One impact of a neutral 25 eV Ar atom on p(2×2)-reconstructed clean Si(100) with buckled dimers (incident at 30° from the normal, on a line that passes 0.69 Å from Si at the top and 1.27 Å from Si 1.4 Å below the top, slab at 0 K, depths below the host's highest atom, negative above it) was studied in r²SCAN molecular dynamics (remark: one trajectory, not a mean), where its potential energy change ΔV at 470.5 fs along the trajectory equals 9.52 eV.